B33 CuZr ([001] axis strained uniaxially by +3%) was studied in MEAM (force field) (remark: doubtful: it relaxed to a cell whose proportions differ from the given one's by over 8%), where its energy relative to the unstrained cell equals 3.847 meV/atom and its uniaxial stress, positive in tension equals 2.409 GPa.

Within PET-MAD-S 1.6+D3(BJ) (machine-learned potential), marcasite-type ruthenium diantimonide (under biaxial strain of -1.2% in the (001) plane) is found to have an energy relative to the unstrained cell of 6.732 meV/atom and a mean in-plane stress, positive in tension of -4.341 GPa.

A 2D form of calcium chloride (uniaxial strain of +3% in the sheet plane, transverse to the shortest primitive vector) was studied in DFT-LDA, where its energy relative to the unstrained cell equals 3.176 meV/atom and its uniaxial stress, positive in tension equals 0.744 N/m.

Within PET-OMAD-S (machine-learned potential), WV$_3$Si$_2$Ge$_2$ (space group Pm, monoclinic) (strained +1.5% in shear between [010] and [100]) is found to have an energy relative to the unstrained cell of 0.160 meV/atom and a shear stress of 0.009 GPa.

Within SevenNet-0 (machine-learned potential), A-type lanthana (+1% equibiaxial strain in (0001), other strain components zero) is found to have an energy relative to the unstrained cell of 3.043 meV/atom and a mean in-plane stress, positive in tension of 2.871 GPa.

W2SeTe3 (space group P3m1) (-4.5% uniaxial strain along [1-100]) was studied in rev-vdW-DF2 (remark: doubtful), where its energy relative to the unstrained cell equals 23.85 meV/atom.

cubic aluminum arsenide (under biaxial strain of -3% in the (001) plane) was studied in DFT (PBE), where its energy relative to the unstrained cell equals 15.13 meV/atom and its mean in-plane stress, positive in tension equals -3.524 GPa.

InSbSe$_2$Te (space group R3m, rhombohedral) (under biaxial strain of +2% in the (0001) plane) was studied in MACE-MPA-0+D3(BJ) (machine-learned potential), where its energy relative to the unstrained cell equals 4.262 meV/atom and its mean in-plane stress, positive in tension equals 1.265 GPa.

Within DFT (PBE), Ag$_3$Au$_5$ (space group I4/mmm, tetragonal) (under biaxial strain of -1% in the (110) plane) is found to have an energy relative to the unstrained cell of 1.013 meV/atom and a mean in-plane stress, positive in tension of -0.973 GPa.

ferroelectric lithium tantalate (under biaxial strain of -1.2% in the (11-20) plane) was studied in PET-OMAD-S (machine-learned potential), where its energy relative to the unstrained cell equals 2.841 meV/atom and its mean in-plane stress, positive in tension equals -3.661 GPa.

ferrous oxide (space group Fm-3m, cubic) (under biaxial strain of -1% in the (001) plane) was studied in SevenNet-0 (machine-learned potential), where its energy relative to the unstrained cell equals -0.537 meV/atom and its mean in-plane stress, positive in tension equals 0.376 GPa.

Within SevenNet-0+D3(BJ) (machine-learned potential), KBiSn$_2$O$_6$ (space group Amm2, orthorhombic) ([010] axis strained uniaxially by -2%) is found to have an energy relative to the unstrained cell of 3.118 meV/atom and a uniaxial stress, positive in tension of -3.584 GPa.

Within BLYP, Lu4ScGaAl2O12 (space group R3) (+2.4% uniaxial strain along [1-100]) (remark: doubtful: it includes the strain energy of another functional's geometry) is found to have an energy relative to the unstrained cell of -0.225 meV/atom.

Within PET-OMat-S (machine-learned potential), Cu2CoSnSe4 (space group I-42m) (+2.4% biaxial strain in the (110) plane) is found to have an energy relative to the unstrained cell of 8.181 meV/atom and a mean in-plane stress, positive in tension of 2.334 GPa.

SiGeC14 (space group Imm2) (+3% biaxial strain in the (001) plane, other dimensions held) was studied in PET-OMAD-S (machine-learned potential), where its energy relative to the unstrained cell equals 29.56 meV/atom and its mean in-plane stress, positive in tension equals 21.35 GPa.

Within SevenNet-l3i5+D3(BJ) (machine-learned potential), Zn$_4$GeSiO$_8$ (space group I-4, tetragonal) ([001] axis strained uniaxially by +0.75%) is found to have an energy relative to the unstrained cell of 0.153 meV/atom and a uniaxial stress, positive in tension of 0.557 GPa.